Computed values

r2SCAN predicts that orthorhombic sodium copper phosphide Na2CuP (space group Cmcm) has a crystal density of 3.01 g/cm3, an E_hull (compound itself excluded from the hull) of -37 meV atom⁻¹ and a cohesive energy (E_coh) of 2.83 eV/atom.